DFT-r2SCAN run on ScIn2Ga2N5 in Immm, no. 71 (remark: doubtful) finished: electron band mass = 0.28 m_e
DFT-PBEsol run on BaSrGa2F10 in Imm2, no. 44 finished: electron band mass = 0.59 m_e
DFT (LDA) run on CdB2C8N8 in P-3m1, no. 164 finished: electron band mass = 1.51 m_e
rVV10 run on C4Cl6Ge2O4Ru in P21/c, no. 14, P = 1 GPa finished: electron band mass = 3.55 m_e
vdW-DF-cx run on Cs2LuScSe4 in R-3m, no. 166 finished: electron band mass = 0.62 m_e
mBEEF run on Y3NbO7 in Pnma, no. 62 (remark: doubtful) finished: electron band mass = 1.98 m_e
rVV10 run on C6H4BrNO in P21 (remark: doubtful: it relaxed to a cell whose proportions differ from the given one's by over 8%) finished: electron band mass = 2.81 m_e
vdW-DF-cx run on CaSnSb2O8 in C2/m (remark: doubtful: the gap is so narrow that the bands may be inverted) finished: electron band mass = 0.19 m_e
PBEsol+D3 run on SrHOBr in P63mc finished: electron band mass = 0.34 m_e
DFT-r2SCAN run on Mg3ZnPb2S4Se2 in P1, no. 1, ε_biax = -1.5% in the (001) plane finished: electron band mass = 0.62 m_e
rVV10 run on C11H20N2Se3 in P1, no. 1 (remark: doubtful) finished: electron band mass = 3.52 m_e
GLLB-SC run on CsPbCO3H in P-6m2 (remark: doubtful) finished: electron band mass = 0.27 m_e
TASK run on Cs2AuH5 in I4mm, -1% biaxial strain in the (001) plane finished: electron band mass = 0.93 m_e
DFT-PBEsol run on NaGeBiTe3 in P3m1, no. 156, +2% [0001] uniaxial strain, lateral dimensions fixed finished: electron band mass = 0.15 m_e
DFT-r2SCAN run on AgAlS2O8 in C2/m finished: electron band mass = 0.61 m_e
DFT-r2SCAN run on TaMnCoAl in F-43m, no. 216 finished: electron band mass = 1.09 m_e
DFT-HSE06 run on CdHgS2 in Pna21, no. 33 finished: electron band mass = 0.12 m_e
HSEsol run on SrCo2Ga2 in Fddd, no. 70 (remark: doubtful: the gap is so narrow that the bands may be inverted) finished: electron band mass = 0.22 m_e
DFT-HSE06 run on LaYO3 in P-6m2, +1.6% biaxial strain in the (0001) plane, other dimensions held finished: electron band mass = 0.52 m_e
HISS run on Sn3STe2 in Cm, no. 8 (remark: doubtful) finished: electron band mass = 0.16 m_e
r2SCAN-L run on Sr3Y2MoO9 in P-3m1, no. 164 finished: electron band mass = 0.88 m_e
rev-vdW-DF2 run on ScGe2SbTe5 in P3m1 finished: electron band mass = 0.38 m_e
HSE12+SOC run on C4H5BrN2O in P-1, no. 2, P = 2 GPa (remark: doubtful) finished: electron band mass = 2.39 m_e
DFT-PBEsol run on PbSbSe2I in C2/m, at 3 GPa finished: electron band mass = 0.21 m_e